DFT results

* amorphous phase of LaAlO3, reaction Al-O + HCl → Al-Cl + H-O of one molecule with one Al-O bond, lowest identified by screening such bonds: r2SCAN+rVV10 (remark: this method missed its lab check on reaction energies; a learned potential made the glass; the search is unsure in glasses with a metal; the attacked bond doesn't fully break) reaction energy (from the free gas and the empty glass, negative if favourable) -1.54 eV